{"compound": "VCo2Sn", "space_group": "Fm-3m, no. 225", "system": "point defect Al_Sn, site fraction 1/8", "method": "DFT-PBE", "remark": "doubtful", "density of states N(E) averaged over approximately EF ± 0.4 eV [states/eV per atom]": 0.826}
{"compound": "TaNb4VN6", "space_group": "P-6", "method": "BLYP", "mean atomic volume [A^3/atom]": 12}
{"compound": "La3Sc", "space_group": "Pm-3m, no. 221", "method": "MACE-MPA-0 (machine-learned potential)", "bulk modulus [GPa]": 32}
{"compound": "C15 NbCr2", "space_group": "Fd-3m, no. 227", "system": "point defect W_Nb, site fraction 1/8", "method": "DFT (LDA)", "remark": "doubtful: it includes the strain energy of another functional's geometry", "substitution energy E_sub [eV]": 0.3}